Calculated properties

When Si substituting for Cu (site 1 of 2) in kesterite Cu2ZnSnSe4 (I-4) (1 in 8) is calculated with HSE06 hybrid DFT (remark: doubtful: it includes the strain energy of another functional's geometry), the substitution energy is 3.43 eV.
When the neutral titanium self-interstitial in NbTi3O8 (niobium titanium oxide) (Pmm2) (24-atom supercell) is calculated with rev-vdW-DF2, the density of states within about 0.4 eV of the Fermi level is 0.663 states/eV per atom.
We ran r2SCAN meta-GGA on substitutional molybdenum on the germanium site in alpha-quartz GeO2 (1 out of 9) and found that its lattice constant a is 4.966 Å, its lattice constant c is 5.743 Å, its mean distance from the doped site to its 4 nearest neighbours is 1.903 Å and its change in volume per atom is 2.583 %.
We ran MGGAC on the (100) surface of Au-Ag-Al compound Au5Ag2Al (Pbam) (film 8.4 angstroms in thickness) and found that its density of states within about 0.2 eV of the Fermi level is 0.326 states/eV per atom.
We ran MACE-MPA-0 (machine-learned potential) on Sr2ZrTaO6 (strontium zirconium tantalum oxide) (Fm-3m) and found that its bulk modulus is 160 GPa.
We ran BLYP on the (100) surface of Ru-Rh-Ni compound RuRhNi2 (I-4m2) (film 7.2 angstroms in thickness) and found that its work function is 4.42 eV.
We ran HSE06 hybrid DFT on the (11-20) surface of Mg2Zn3Se2Te3 (R3m) (6.4 Å film) and found that its calculated smallest direct gap is 2.785 eV.
We ran DFT (PBEsol) on the Mg-Hf-Ni compound MgHfNi2 (P4/mmm) and found that its volume is 14.5 Å³ per atom.
When Cs4MgP2 (cesium magnesium phosphide) (R-3m) is calculated with r2SCAN meta-GGA, the calculated band gap is 0.81 eV.
When substitutional nitrogen on the oxygen site in Rb2IrO2F4 (C2/m) (1 out of 8) is calculated with r²SCAN+rVV10 (remark: doubtful: it includes the strain energy of another functional's geometry), the substitution energy is 2.80 eV.
We ran DFT (PBEsol) on LiLuS2 (lithium lutetium sulfide) (I4_1/amd) and found that its formation energy is -1.86 eV per atom.
When Pb substituting for Si (site 5 of 8) in Si8Ge3Sn5 (P1) (1 in 16) is calculated with DFT-LDA (remark: doubtful: it includes the strain energy of another functional's geometry), the substitution energy is 1.01 eV.